Ti$_{6}$Ru$_{2}$CoNiCu$_{2}$ (No. 107) was studied in r²SCAN, where its volume equals 14 Å^3/atom.

Sr$_{2}$SbBr (No. 141) was studied in PET-OMAD-S (machine-learned potential), where its B$_{0}$ equals 28 GPa.

HfRhNiSn (No. 216) was studied in PBEsol, where its C$_{44}$ equals 67.86 GPa, its isotropically averaged Drude plasma energy equals 3.664 eV, its orientation-averaged ρλ product equals 13.37 10⁻¹⁶ Ω m² and its polycrystalline Poisson's ratio ν (Hill average) equals 0.410.

CaYPt4Zn2 (P-6m2) was studied in N12, where its volume equals 18 Å^3/atom.

In experiments on LiTaO3 (trigonal, R3c), the density is 7.45 g/cm³ (single crystal, 298 K). Within HSE06, cubic perovskite lithium tantalate is found to have a crystal density of 6.488 g cm⁻³, a nearest-neighbor distance averaged over all atoms of 2.124 angstrom, a cell parameter a of 3.923 angstrom and a Li-site bond length averaged over the 12 nearest neighbours of 2.774 angstrom.

Within MACE-MPA-0 (machine-learned potential), SnSi6C (P-42m) (remark: without LO-TO splitting) is found to have a maximum zone-center phonon frequency (no LO-TO splitting) of 464 cm^-1.

Al$_{4}$N$_{3}$P (No. 8) was studied in PBEsol (remark: doubtful: the gap is so narrow that the bands may be inverted), where its m$_{e}$* equals 0.26 m0.

WMo$_{2}$C$_{3}$ (No. 38) was studied in r²SCAN, where its ΔE$_{f}$ equals -0.2 eV/atom.

Sc$_{3}$Pt$_{2}$Al (No. 71) (-2% biaxial strain in the (001) plane) was studied in PBEsol, where its lowest q = 0 optical phonon frequency ν$_{opt}$ (minus sign if imaginary) equals 61.34 cm^-1.

Y2GeO5 (Cmc21) was studied in r²SCAN, where its maximum distance from Y to its first-shell neighbors equals 2.470 angstrom.

Cs$_{2}$KCuF$_{6}$ double perovskite (-1.6% biaxial strain in the (111) plane) was studied in HSE06, where its largest atomic spin magnetic moment equals 1.302 μB, its strain-induced change in total energy equals 1.763 meV/atom and its mean in-plane stress (negative in compression) equals -0.982 GPa.

Within rVV10, TaTiCo (No. 46) is found to have a volume of 15 Å^3/atom.

Within rVV10+SOC, Ga$_{3}$AlP$_{2}$Sb$_{2}$ (No. 35) (+3% uniaxial strain along [001]) is found to have a volume of 26 Å^3/atom.

Experimentally, AuZn (Pm-3m) has a formation enthalpy of -46.1 kJ/mol (298 K). AuZn (No. 141) was studied in r²SCAN-L, where its ΔE$_{f}$ equals -0.2 eV/atom.

Within r²SCAN, Ba2PtCuN (P4/mmm) is found to have a computed bandgap of 0.0 eV.

Within r²SCAN+SOC, RbSiH$_{2}$ (No. 5) is found to have a hole effective mass m$_{h}$* harmonically averaged over directions of 2.247 m0.

Sb$_{2}$Se$_{2}$Te (No. 166) (at 1.5 GPa) was studied in r²SCAN+D4, where its computed bandgap equals 0.3 eV.

zinc oxide (No. 160) was studied in PBEsol, where its lowest q = 0 optical phonon frequency ν$_{opt}$ (minus sign if imaginary) equals 75.97 cm^-1.

Within SevenNet-0+D3(BJ) (machine-learned potential), KAlGeO$_{4}$ (No. 82) (on the lattice of KAlSiO4) (remark: without LO-TO splitting) is found to have a maximum zone-center phonon frequency (no LO-TO splitting) of 892 cm^-1.

Within LDA, Ti$_{6}$AlInN$_{2}$ (No. 225) is found to have a density of states within about 0.4 eV of the Fermi energy of 1.046 states/eV per atom and an ω$_{max}$(Γ) of the simulation cell of 649.5 cm^-1.

Within HSE06, Sr2AlTaO6 (R-3) is found to have a volume of 12 Å^3/atom.

Within PBEsol, Cd$_{5}$SnS$_{5}$Te (No. 156) (on the lattice of Pb5SnS5Te) is found to have a nearest-neighbor distance averaged over all atoms of 2.553 angstrom and an average Cd-site bond length (first coordination sphere) of 2.980 angstrom.

YFI$_{2}$ (No. 194) was studied in vdW-DF (remark: without LO-TO splitting), where its maximum zone-center phonon frequency (no LO-TO splitting) equals 279 cm^-1.

Rb$_{2}$ThPbSeS$_{3}$ (No. 6) (on the lattice of K2ThPbSeS3) was studied in HSE06, where its computed minimum direct band gap equals 2.711 eV.